At the r2SCAN level, a Ga atom (bonded to 4 O; 2.70 Å from the defect) at an O vacancy holding two H (charge 0; as two H on metals; the missing O was bonded to 2 Ga and 2 Zn; nearest metals Ga at 1.8 Å, Zn at 2.1 Å, Ga at 2.7 Å, Zn at 2.7 Å and Zn at 3.6 Å) in amorphous InGaZnO4 of low density (5.24 g/cm³) (remark: not checked against measurements; a learned potential made the glass; includes a lasting rearrangement of the glass; with the core hole its sign may differ) shows an initial-state ΔBE(Ga 1s) vs. the Ga mean in the defect-free film of -0.30 eV and a Ga 1s binding energy shift in the initial-state approximation, relative to the same atom without the defect of -0.43 eV.
According to r2SCAN, a Ga atom (bonded to 5 O; 3.38 Å from the defect) at an O vacancy holding two H (charge 0; as two H on metals; the missing O was bonded to 3 Ga; nearest metals Ga at 1.8 Å, Ga at 1.8 Å, Ga at 2.5 Å, Ga at 3.1 Å and Ga at 3.5 Å) in am-Ga₂O₃ (remark: not checked against measurements; a learned potential made the glass; with the core hole its sign may differ) has an initial-state ΔBE(Ga 1s) vs. the Ga mean in the defect-free film of 0.13 eV and a Ga 1s binding energy shift in the initial-state approximation, relative to the same atom without the defect of 0.16 eV.